Simulation summary

Pd4CuAg4 (I4/mmm) / DFT-r2SCAN / mean Bader basin volume V_Bader of Pd: 16.2 Å³ / mean Bader basin volume V_Bader of Cu: 12.5 Å³ / mean Bader basin volume V_Bader of Ag: 15.6 Å³